{"formula": "PdPt₂Sn₄", "sg": "R-3m", "xc": "r2SCAN", "states at the Fermi level per eV per atom of its element (Pd 4d)": 0.20, "states at the Fermi level per eV per atom of its element (Pt 5d)": 0.17, "states at the Fermi level per eV per atom of its element (Sn 5s)": 0.064, "states at the Fermi level per eV per atom of its element (Sn 5p)": 0.29}
{"formula": "LaRh₂In", "sg": "P4/mmm", "xc": "r2SCAN", "states at the Fermi level per eV per atom of its element (La 5d)": 0.12, "states at the Fermi level per eV per atom of its element (La 4f)": 0.025, "states at the Fermi level per eV per atom of its element (Rh 4d)": 0.16, "states at the Fermi level per eV per atom of its element (In 5s)": 0.10, "states at the Fermi level per eV per atom of its element (In 5p)": 0.23}
{"formula": "CrCoP2", "sg": "Pmn21", "xc": "r2SCAN", "states at the Fermi level per eV per atom of its element (Cr 3d)": 0.48, "states at the Fermi level per eV per atom of its element (Co 3d)": 0.60, "states at the Fermi level per eV per atom of its element (P 3p)": 0.11}
{"formula": "TiAgIn", "sg": "Cmcm", "xc": "r2SCAN", "states at the Fermi level per eV per atom of its element (Ti 3d)": 0.72, "states at the Fermi level per eV per atom of its element (Ag 4d)": 0.044, "states at the Fermi level per eV per atom of its element (In 5s)": 0.039, "states at the Fermi level per eV per atom of its element (In 5p)": 0.30}
{"formula": "HfCuGa", "sg": "P63mc", "xc": "r2SCAN", "states at the Fermi level per eV per atom of its element (Hf 5d)": 0.36, "states at the Fermi level per eV per atom of its element (Cu 3d)": 0.075, "states at the Fermi level per eV per atom of its element (Ga 4s)": 0.002, "states at the Fermi level per eV per atom of its element (Ga 4p)": 0.11}
{"formula": "VPd₆Cd", "sg": "P4/mmm", "xc": "r2SCAN", "states at the Fermi level per eV per atom of its element (V 3d)": 0.86, "states at the Fermi level per eV per atom of its element (Pd 4d)": 0.58, "states at the Fermi level per eV per atom of its element (Cd 4d)": 0.009}
{"formula": "Cs(NH₃)₂Te", "sg": "C2/c", "xc": "r2SCAN+rVV10", "states at the Fermi level per eV per atom of its element (N 2p)": 0.001, "states at the Fermi level per eV per atom of its element (H 1s)": 0.00, "states at the Fermi level per eV per atom of its element (Te 5s)": 0.010, "states at the Fermi level per eV per atom of its element (Te 5p)": 0.11}
{"formula": "Gd₅Sn₃O", "sg": "P6₃/mcm", "xc": "r2SCAN", "states at the Fermi level per eV per atom of its element (Gd 5d)": 0.46, "states at the Fermi level per eV per atom of its element (Gd 4f)": 0.019, "states at the Fermi level per eV per atom of its element (Sn 5s)": 0.004, "states at the Fermi level per eV per atom of its element (Sn 5p)": 0.11, "states at the Fermi level per eV per atom of its element (O 2p)": 0.040}
{"formula": "Heusler HoCu₂In", "xc": "r2SCAN", "states at the Fermi level per eV per atom of its element (Ho 5d)": 0.65, "states at the Fermi level per eV per atom of its element (Cu 3d)": 0.085, "states at the Fermi level per eV per atom of its element (In 5s)": 0.016, "states at the Fermi level per eV per atom of its element (In 5p)": 0.31}
{"formula": "V₅Al₈", "sg": "Fmm2", "xc": "r2SCAN", "states at the Fermi level per eV per atom of its element (V 3d)": 0.39, "states at the Fermi level per eV per atom of its element (Al 3p)": 0.093}
{"formula": "Ba₂PtSn₃", "sg": "Pmm2", "xc": "r2SCAN", "states at the Fermi level per eV per atom of its element (Ba 5d)": 0.44, "states at the Fermi level per eV per atom of its element (Pt 5d)": 0.34, "states at the Fermi level per eV per atom of its element (Sn 5s)": 0.022, "states at the Fermi level per eV per atom of its element (Sn 5p)": 0.42}
{"formula": "Li₃NpSn₂S₆", "sg": "C2/m", "xc": "r2SCAN", "states at the Fermi level per eV per atom of its element (Np 6d)": 0.16, "states at the Fermi level per eV per atom of its element (Np 5f)": 0.37, "states at the Fermi level per eV per atom of its element (Sn 5s)": 0.56, "states at the Fermi level per eV per atom of its element (Sn 5p)": 0.030, "states at the Fermi level per eV per atom of its element (S 3p)": 0.31}